DFT results

PET-OMAD-S (machine-learned potential) predicts that CdHg3Mg4S2Se6 in Cm has a transverse speed of sound in a polycrystal of 1.576 km/s and an elastic Debye temperature of 177.7 K.
MACE-MPA-0 (machine-learned potential) predicts that Ba5Se2S2Te in Immm, No. 71 has a transverse speed of sound in a polycrystal of 2.206 km/s and an elastic Debye temperature of 218.8 K.
PBEsol predicts that Ni5Fe in P4/mmm, No. 123 has a transverse speed of sound in a polycrystal of 3.372 km/s and an elastic Debye temperature of 511.6 K.
PET-OMat-S (machine-learned potential) gives Ag2CdGeTeS3 in P1 a transverse speed of sound in a polycrystal of 1.715 km/s and an elastic Debye temperature of 194.3 K.
PET-MAD-S 1.6 (machine-learned potential) predicts that Mg4CdGeS4Te2 in Cm has a transverse speed of sound in a polycrystal of 2.586 km/s and an elastic Debye temperature of 309.1 K.
PBEsol predicts that Bi3ScO6 in P21/c, No. 14 has a transverse speed of sound in a polycrystal of 2.435 km/s and an elastic Debye temperature of 333.5 K.
SevenNet-l3i5 (machine-learned potential) predicts that Cd2K2STeSe in Cm, No. 8 has a transverse speed of sound in a polycrystal of 1.370 km/s and an elastic Debye temperature of 141.8 K.
LDA gives MgCaC3 in Pmn21, No. 31 a transverse speed of sound in a polycrystal of 3.433 km/s and an elastic Debye temperature of 475.7 K.
SevenNet-l3i5 (machine-learned potential) predicts that Zn2AgCu3Si2Te8 in C2, No. 5 has a transverse speed of sound in a polycrystal of 1.832 km/s and an elastic Debye temperature of 201.2 K.
PBEsol predicts that MnW4 in I4/m, No. 87 has a transverse speed of sound in a polycrystal of 2.659 km/s and an elastic Debye temperature of 360.5 K.
PET-OMat-S (machine-learned potential) predicts that Cd3MgBa4 in Im-3m, No. 229 has a transverse speed of sound in a polycrystal of 1.596 km/s and an elastic Debye temperature of 154.2 K.
PET-OMat-S (machine-learned potential) predicts that GaAl4Sb3Se3 in Pmm2, No. 25 has a transverse speed of sound in a polycrystal of 2.179 km/s and an elastic Debye temperature of 233.8 K.